Crystal, Space group, System, Method, Remark, Result
pristine am-Al2O3 surface, -, "Hf atom (bonded to 4 Cl, and to 2 O of the surface) of intact adsorbed HfCl4, 0.90 nm⁻² coverage", HSE06 ΔSCF on r2SCAN+rVV10 geometries, "not checked against measurements; one small patch, and a learned potential made the glass; at best metastable, as a reacted form is lower; less sure for a transition metal in a compound", Hf 4f7/2 binding energy shift relative to Hf bonded to 4 Cl in gas-phase HfCl4 -1.00 eV
an O vacancy near the interface of amorphous Al2O3 on amorphous InGa3Zn2O8, -, "5.0 Å into the amorphous InGa3Zn2O8 from interface 2, at a site bonded to 2 Ga + 2 Zn", HSE06, one site in one model; one charge is only metastable; the glass itself may hold the carrier; not converged with the cell's size; a lower structure may be missing; this method missed its lab check; includes rebonding, "1D configuration coordinate offset ΔQ, charge states +2/0 20.7 amu^½ Å"
alpha-quartz SiO2, P3221, "N on O's site next to interstitial Cu, charge +2, spin 1, about C1 symmetry, nucleus: O with 2 Si at 1.59 to 1.63 Å, 2.61 Å from the atom with the most spin", r2SCAN on HSE06 geometries, -, eQV_zz/h at the ¹⁷O nucleus -4.67 MHz; integrated spin magnetization in the atom's Voronoi volume 0.052 electrons
amorphous phase of In-Ga-Zn-O with 5:1:3 cation stoichiometry, -, "O atom (neighbours Zn at 1.99 Å (which has 4 O), In at 2.13 Å (5 O), In at 2.15 Å (5 O), In at 2.19 Å (5 O); 2.43 Å from the defect) at an O vacancy holding one H (charge +1; as H on metal; the missing O was bonded to 3 In and 1 Zn; nearest metals In at 2.0 Å, In at 2.4 Å, In at 2.5 Å, Zn at 2.9 Å and In at 3.4 Å)", HSE06 on r2SCAN geometries, "such values missed their lab check; a learned potential made the glass; the structure isn't a minimum in HSE06; the sign means little, as η is near 1", C_Q (e²qQ/h) of ¹⁷O -1.47 MHz; quadrupole asymmetry parameter η 0.97